{"compound": "KNiAs (001) surface", "space_group": "Pnma, no. 62", "method": "DFT (r2SCAN)", "vacuum work function [eV]": 2.6}